Crystal & Symmetry & Functional & Sizes of the largest moments within atomic spheres (Pd) [μB] \\
\hline
LiCaPdF6 & P42nm & hybrid DFT (HSE06) & 0.62 \\